Computed values

- Ga2CuAuAg (Fmm2, orthorhombic): optB88-vdW density of states N(E) averaged over approximately EF ± 0.4 eV 0.294 states/eV per atom
- PtRuO4 (P21/c, monoclinic), neutral O vacancy (next to 2 Pt and 1 Ru), 24-atom cell, from the pure elements: optB88-vdW (remark: doubtful: it includes the strain energy of another functional's geometry) formation enthalpy 2.63 eV
- IrPdGe2 (Pmn21), (100) surface, 3.6 Å film: PBEsol E_vac − EF 4.73 eV
- Nb8As3P5 (Cmm2), neutral As-on-P antisite (site 2 of 3), 32-atom cell: r2SCAN density of states N(E) averaged over approximately EF ± 0.4 eV 0.241 states/eV per atom
- PtSn2HfS8 (C2/m, monoclinic): r2SCAN cell length a 12.52 Å, length of lattice vector b 7.389 Å, c-axis lattice parameter 7.121 Å
- Al2CuCo (Fm-3m, cubic), (110) surface, 6.1 Å film: r2SCAN average nearest-neighbor distance 2.455 Å, separation of the film's two opposite outermost atomic planes 4.250 Å, separation of the closest pair of atoms 2.397 Å
- Ta4In (C2/m), (100) surface, 6.8 Å film: PBEsol (remark: doubtful: the cells may differ in a second way, such as a distortion that only some of them made, so their differences needn't come from the stated change) E_vac − EF 3.91 eV
- MoSrO4 (P21/c, monoclinic), (001) surface, 3.5 Å film: HSE06 average nearest-neighbor distance 1.867 Å, separation of the film's two opposite outermost atomic planes 3.149 Å, separation of the closest pair of atoms 1.731 Å
- CuIr4La2P3 (P-4m2, tetragonal), substitutional As impurity at the P site (5-fold site), 1 in 9: r2SCAN+SOC density of states N(E) averaged over approximately EF ± 0.4 eV 0.409 states/eV per atom
- La8As5S3 (R-3m, rhombohedral): r2SCAN cell length a 8.619 Å, c-axis lattice parameter 21.05 Å, mass density 5.821 g/cc, average nearest-neighbor distance 3.042 Å, average bond length from As to its 6 closest atoms 3.045 Å
- PtTe2 (P-3m1), Hf substituting for Pt, 1 in 9: PBEsol cell length a 4.013 Å, c-axis lattice parameter 5.404 Å, mean distance between the dopant and its 6 nearest neighbours 2.817 Å, per-atom volume change ΔV/V0 3.037 %
- Zr2PdSi2 (Immm), (100) surface, 3.8 Å film: HSE06 E_vac − EF 3.56 eV
- Os2PuSi2 (I4/mmm, tetragonal), (100) surface, 8.2 Å film: PBEsol+SOC E_vac − EF 4.46 eV
- Ni4PtZr (F-43m, cubic), neutral Ni antisite on the Pt site, 24-atom cell, from the pure elements: HSE06 (remark: doubtful: it includes the strain energy of another functional's geometry) formation enthalpy 1.46 eV
- In2Ni2Mg3 (R-3m, rhombohedral), (0001) surface, 13.9 Å film: HSE06 (remark: doubtful: it includes the strain energy of another functional's geometry) surface energy 0.93 J/m2
- InAgAu (I4mm, tetragonal), (110) surface, 10.1 Å film: LDA (remark: doubtful: it includes the strain energy of another functional's geometry) surface energy 0.73 J/m2
- Fe9Ti2Y (R-3m, rhombohedral), neutral Fe vacancy (10-fold site), 36-atom cell: PBEsol (remark: doubtful: it relaxed to a cell whose proportions differ from the given one's by over 8%) density of states N(E) averaged over approximately EF ± 0.4 eV 1.041 states/eV per atom, spin polarisation of the electronic states near the Fermi level -6.53 %, net spin magnetisation per cell 36.39 μB, largest on-site spin moment 2.032 μB
- SnSTe (C2), neutral Sn-on-Te antisite (site 2 of 2), 24-atom cell: r2SCAN (remark: doubtful: the average over energy may be far from the value at the Fermi level itself, and can even change the other way) density of states N(E) averaged over approximately EF ± 0.4 eV 0.188 states/eV per atom
- AlGa3N3As (Cm, monoclinic), substitutional Zn impurity at the Al site (site 1 of 2), 1 in 4: PBEsol (remark: doubtful: it relaxed to a cell whose proportions differ from the given one's by over 8%) substitution energy E_sub 1.55 eV
- GaCd2CuTe2S2 (C2, monoclinic): PBEsol+D3 (remark: doubtful: it includes the strain energy of another functional's geometry) enthalpy of mixing ΔH_mix from the I-42m end members CuCd2GaTe4 and CuCd2GaS4 19.88 meV/atom
- O3-TiNaS2, (11-20) surface, 13.9 Å film: LDA computed electronic band gap 0.00 eV
- TaW3S2Se6 (Pm), I substituting for Se (site 5 of 6), 1 in 12: r2SCAN+D3(BJ) density of states N(E) averaged over approximately EF ± 0.4 eV 0.298 states/eV per atom
- YLa17Mg9 (I4mm, tetragonal): HSE06 density of states N(E) averaged over approximately EF ± 0.4 eV 0.962 states/eV per atom
- TaTi2Ge (P4/mmm, tetragonal): PBEsol volume per atom 15.9 Å³/atom